With r2SCAN+U, we obtain for Mg(VO)2(PO4)2 (space group C2/m) a density of 3.30 g/cc and an energy relative to competing phases of 28 meV per atom. With r2SCAN+rVV10, we obtain for Cu3In2Ga3P2S6 (space group P-4m2) a density of 4.57 g/cc, an energy relative to competing phases of 11 meV per atom and a cohesive energy per atom of 3.88 eV/atom. With r2SCAN+U+rVV10, we obtain for MnCrF7 (space group P-1) a density of 3.92 g/cc and an energy relative to competing phases of 46 meV per atom. With DFT (r2SCAN), we obtain for MoSi3 (space group Pbcm) a density of 5.08 g/cc, an energy relative to competing phases of 139 meV per atom, a cohesive energy per atom of 5.12 eV/atom and a density of states at the Fermi level of 0.23 per eV per atom. Calculations on V2MoO4 (space group Imma) with r2SCAN+U yield a density of 5.38 g/cc. With r2SCAN+rVV10, we obtain for In5As4P (space group R3m) a density of 5.45 g/cc, an energy relative to competing phases of 4 meV per atom and a cohesive energy per atom of 3.26 eV/atom. Calculations on MoN2 (space group P63/mmc) with DFT (r2SCAN) yield a density of 7.26 g/cc, an energy relative to competing phases of 30 meV per atom and a cohesive energy per atom of 5.47 eV/atom. With DFT (r2SCAN), we obtain for Ba3Sb2P4 (space group P21/c) a density of 4.59 g/cc, an energy relative to competing phases of 68 meV per atom and a cohesive energy per atom of 3.65 eV/atom.